DFT results

1. SrAu2GeSe4 (I222): hybrid DFT (HSE06) calculated band gap 1.14 eV
2. Rb2K2V2O7 (C2/m): DFT (r2SCAN) calculated band gap 3.87 eV
3. Ag5InTe6 (C2/m): hybrid DFT (HSE06) calculated band gap 0.00 eV
4. C16H11BrCl2O2 (P-1): hybrid DFT (HSE06) calculated band gap 2.96 eV
5. MgMn3CrO8 (C2/m): hybrid DFT (HSE06) calculated band gap 1.82 eV
6. BaLa2CuS4 (Cmcm): hybrid DFT (HSE06) calculated band gap 0.00 eV
7. PtGaS (P21): hybrid DFT (HSE06) calculated band gap 0.61 eV
8. InNpO4 (Cmmm): hybrid DFT (HSE06) calculated band gap 3.12 eV
9. half-Heusler ScPtBi: hybrid DFT (HSE06) calculated band gap 0.00 eV
10. Ce(IO3)2F2 (Pna21): hybrid DFT (HSE06) calculated band gap 2.83 eV
11. Y3Bi2As (I4/mmm): hybrid DFT (HSE06) calculated band gap 0.00 eV
12. AgCu2IrCl8 (P-1): hybrid DFT (HSE06) calculated band gap 0.46 eV
13. LaAl2C2 (P-3m1): DFT (r2SCAN) calculated band gap 0.00 eV
14. YAg2Zn4 (I4/mmm): DFT (r2SCAN) calculated band gap 0.00 eV
15. RuOBr2 (Immm): hybrid DFT (HSE06) calculated band gap 1.74 eV
16. LiTl2RhCl6 (P-3m1): hybrid DFT (HSE06) calculated band gap 3.04 eV
17. CoRhTiSe4 (Cm): hybrid DFT (HSE06) calculated band gap 0.62 eV
18. Na3FeS3 (P21/c): hybrid DFT (HSE06) calculated band gap 2.81 eV
19. LaNiRhAsP (P4/nmm): hybrid DFT (HSE06) calculated band gap 0.00 eV
20. Nb2V3Si (P63/mmc): DFT (r2SCAN) calculated band gap 0.00 eV
21. PmCmV2O8 (I-4m2): hybrid DFT (HSE06) (remark: 4f levels left out) calculated band gap 4.13 eV
22. NiRuTeO6 (P-31c): hybrid DFT (HSE06) calculated band gap 1.08 eV
23. ordered Cs1.5Rb0.5HgSn (Pm): hybrid DFT (HSE06) calculated band gap 0.71 eV
24. Sr3OS2 (C2/c): hybrid DFT (HSE06) calculated band gap 3.62 eV